[PBEsol] β-cristobalite SiO2 (space group I-42d), uniaxial strain ∥ [001]: +1%: electron effective mass = 0.55 m_e [lab value: SiO2 (amorphous): electron mass = 0.5 m_e (film, tunnelling effective mass, thermally grown thin oxide, Fowler-Nordheim tunnelling)]